Crystal & Space group & System & Theory & Result \\
\hline
HfTi$_{2}$C$_{3}$ (hafnium titanium carbide) & Immm, orthorhombic & dilute limit of Rh doping & DFT (r2SCAN) & rhodium heat of solution 1.75 eV; dissolution energy of rhodium at saturation 2.17 eV; Rh solute misfit volume ΔV -5.4 Å^3 \\
SrPd$_{6}$HgBi$_{4}$ intermetallic & P$\bar{1}$, triclinic & (100)-oriented surface & DFT (r2SCAN) & vacuum work function 4.01 eV \\
Ca$_{5}$Mg intermetallic & P$\bar{6}$2m, hexagonal & - & DFT (r2SCAN) & shear modulus G 10 GPa; E 25 GPa \\
Bi8S3 & R-3m & - & r²SCAN+rVV10 & shear modulus G 19 GPa; E 48 GPa \\